First-principles data

Task: estimate the ωB97M-V/SMD//B3LYP-D4 result for the first transition state in the aqueous cleavage of the Ga-O bond of Ga(OH)2(H2O)-OZn(OH)(H2O)2 (a cluster model of an oxide of In, Ga, Zn or Sn, such as IGZO or ITO) by HF with H3O⁺ (3 further explicit waters, etchant at 1 mol/L, its parts already together, a path on which the metal first binds the new group; at this point: Ga-F forms).
Answer: Wiberg bond index of the forming Ga–F bond 0.15